* CsKCd2SPo2 in Cm: hybrid DFT (HSE06) mean separation ⟨d⟩ between cesium and its 2 closest neighbors 3.486 Å, mean separation ⟨d⟩ between potassium and its 2 closest neighbors 3.129 Å
* CsKCd2OSe2 in Cm: hybrid DFT (HSE06) mean separation ⟨d⟩ between cesium and its 2 closest neighbors 3.230 Å, mean separation ⟨d⟩ between potassium and its 2 closest neighbors 2.803 Å
* Cs2Pb2STe2 in C2/m: DFT (r2SCAN) mean separation ⟨d⟩ between cesium and its 2 closest neighbors 3.587 Å